Calculated properties

| formula | space group | theory | net spin moment (with spin-orbit coupling) [μB per formula unit] |
|---|---|---|---|
| F₄Fr₂Yb | I4/mmm | r2SCAN | 0.05 |
| La₄Sb₂Si | I4̄2d | r2SCAN+rVV10 | 1.24 |